Computed values

## Zr2TaNi [P4/mmm, tetragonal]
r2SCAN results
quadrupole coupling size (Ta): 51.2 MHz
highest NQR line (Ta): 11.0 MHz
field gradient Vzz (Ni): -1.87 ×10²¹ V/m²
field gradient's asymmetry (Ni): 0.00
quadrupole coupling size (Ni): 7.32 MHz
highest NQR line (Ni): 3.66 MHz

## Ag2CdO4 [I4_1/amd, tetragonal]
r2SCAN results
quadrupole coupling size (O): 6.82 MHz
highest NQR line (O): 2.05 MHz

## SrIn2S4 [Cmcm]
r2SCAN results
quadrupole coupling size (In): 250 MHz
highest NQR line (In): 41.6 MHz

## CoNi2 [Immm, orthorhombic]
r2SCAN results
quadrupole coupling size (Ni): 0.658 MHz
highest NQR line (Ni): 0.333 MHz

## Zr6ZnGa2 [P-62m]
r2SCAN results
quadrupole coupling size (Ga): 28.4 MHz
highest NQR line (Ga): 14.2 MHz

## CsKCl2 [R-3m]
r²SCAN+rVV10 results
quadrupole coupling size (K): 1.06 MHz
highest NQR line (K): 0.531 MHz
field gradient Vzz (Cl): -0.067 ×10²¹ V/m²
field gradient's asymmetry (Cl): 0.00
quadrupole coupling size (Cl): 0.133 MHz
highest NQR line (Cl): 0.066 MHz

## Ta3MnAl2C [Fd-3m, cubic]
r2SCAN results
quadrupole coupling size (Mn): 13.0 MHz
highest NQR line (Mn): 3.90 MHz
field gradient Vzz (Al): 0.57 ×10²¹ V/m²
field gradient's asymmetry (Al): 0.00
quadrupole coupling size (Al): 2.03 MHz
highest NQR line (Al): 0.608 MHz

## delafossite LaCuO2 [R-3m]
r2SCAN results
quadrupole coupling size (Cu): 50.7 MHz
highest NQR line (Cu): 25.4 MHz
field gradient Vzz (O): 5.20 ×10²¹ V/m²
field gradient's asymmetry (O): 0.00
quadrupole coupling size (O): 3.22 MHz
highest NQR line (O): 0.965 MHz

## C13H10ClN3OS [P-1, triclinic]
r²SCAN+rVV10 results
quadrupole coupling size (S): 33.6 MHz
highest NQR line (S): 19.0 MHz
field gradient Vzz (Cl): 35.0 ×10²¹ V/m²
field gradient's asymmetry (Cl): 0.10
quadrupole coupling size (Cl): 69.2 MHz
highest NQR line (Cl): 34.7 MHz

## ScTiTa2C4 [P2/m, monoclinic]
r2SCAN results
quadrupole coupling size (Ti): 5.32 MHz
highest NQR line (Ti): 1.02 MHz

## CsMnSb [P4/nmm]
r²SCAN+rVV10 results
quadrupole coupling size (Mn): 14.4 MHz
highest NQR line (Mn): 4.33 MHz
field gradient Vzz (Sb): -1.12 ×10²¹ V/m²
field gradient's asymmetry (Sb): 0.00
quadrupole coupling size (Sb): 14.7 MHz
highest NQR line (Sb): 4.41 MHz

## BiGaTeO6 [P-31c]
r2SCAN results
quadrupole coupling size (O): 6.13 MHz
highest NQR line (O): 1.64 MHz

## SrIrAl2 [Cmcm]
r2SCAN results
quadrupole coupling size (Al): 14.4 MHz
highest NQR line (Al): 4.33 MHz

## KBaInBr6 [P-31c, trigonal]
r²SCAN+rVV10 results
quadrupole coupling size (Ba): 36.9 MHz
highest NQR line (Ba): 18.5 MHz
field gradient Vzz (In): -0.15 ×10²¹ V/m²
field gradient's asymmetry (In): 0.00
quadrupole coupling size (In): 2.79 MHz
highest NQR line (In): 0.466 MHz

## C12H10Cl2N2O6 [P-1, triclinic]
r²SCAN+rVV10 results
quadrupole coupling size (Cl): 70.5 MHz
highest NQR line (Cl): 35.5 MHz

## SrLa2BeO5 [Pna2_1, orthorhombic]
r2SCAN results
quadrupole coupling size (Be): 0.205 MHz
highest NQR line (Be): 0.113 MHz

## Ca3Mg2Au3 [P6_3/mcm, hexagonal]
r2SCAN results
quadrupole coupling size (Mg): 2.36 MHz
highest NQR line (Mg): 0.707 MHz

## LaNbRuGe2 [I-4m2]
r2SCAN results
quadrupole coupling size (Nb): 20.0 MHz
highest NQR line (Nb): 3.34 MHz
field gradient Vzz (Ru): 6.68 ×10²¹ V/m²
field gradient's asymmetry (Ru): 0.00
quadrupole coupling size (Ru): 74.3 MHz
highest NQR line (Ru): 22.3 MHz

## CaCu2Si2 [I4/mmm, tetragonal]
r2SCAN results
quadrupole coupling size (Cu): 1.69 MHz
highest NQR line (Cu): 0.846 MHz
field gradient Vzz (Si): 0.87 ×10²¹ V/m²
field gradient's asymmetry (Si): 0.00

## NiCu [Pmma, orthorhombic]
r2SCAN results
quadrupole coupling size (Cu): 3.03 MHz
highest NQR line (Cu): 1.52 MHz

## MnPtTiO6 [P-31c, trigonal]
r²SCAN+U results
quadrupole coupling size (Ti): 6.26 MHz
highest NQR line (Ti): 1.34 MHz
field gradient Vzz (O): 12.6 ×10²¹ V/m²
field gradient's asymmetry (O): 0.89
quadrupole coupling size (O): 7.77 MHz
highest NQR line (O): 2.09 MHz

## MnPd6Sb [P4/mmm, tetragonal]
r2SCAN results
quadrupole coupling size (Sb): 2.43 MHz
highest NQR line (Sb): 0.716 MHz

## Zr3Ir2CuZnGa2 [Amm2, orthorhombic]
r2SCAN results
quadrupole coupling size (Zn): 9.01 MHz
highest NQR line (Zn): 2.47 MHz
field gradient Vzz (Ga): -5.15 ×10²¹ V/m²
field gradient's asymmetry (Ga): 0.98
quadrupole coupling size (Ga): 21.3 MHz
highest NQR line (Ga): 12.2 MHz

## CaLa2FeO6 [C2/m, monoclinic]
r²SCAN+U results
quadrupole coupling size (La): 74.6 MHz
highest NQR line (La): 14.6 MHz
field gradient Vzz (Fe): 1.79 ×10²¹ V/m²
field gradient's asymmetry (Fe): 0.68

## CaCuP4O12 [C2/c, monoclinic]
r²SCAN+U results
quadrupole coupling size (Cu): 147 MHz
highest NQR line (Cu): 74.5 MHz

## ordered Sc3GeTe1.5S0.5 [C2/m, monoclinic]
r2SCAN results
quadrupole coupling size (S): 1.66 MHz
highest NQR line (S): 0.836 MHz

## Sr6ScRu2O12 [C2/m, monoclinic]
r2SCAN results
quadrupole coupling size (Ru): 49.1 MHz
highest NQR line (Ru): 13.4 MHz

## Na2MnVSe4 [P2/m, monoclinic]
r2SCAN results
quadrupole coupling size (V): 5.74 MHz
highest NQR line (V): 1.12 MHz

## BaLaI5 [P21/m]
r²SCAN+rVV10 results
quadrupole coupling size (La): 21.8 MHz
highest NQR line (La): 4.58 MHz

## CaMnGe2 [P21/m]
r2SCAN results
quadrupole coupling size (Mn): 32.0 MHz
highest NQR line (Mn): 8.79 MHz

## CaCoN3 [C2/m, monoclinic]
r2SCAN results
quadrupole coupling size (Co): 92.3 MHz
highest NQR line (Co): 19.2 MHz

## Zr3Zn2Al [Cmmm]
r2SCAN results
quadrupole coupling size (Al): 3.44 MHz
highest NQR line (Al): 1.00 MHz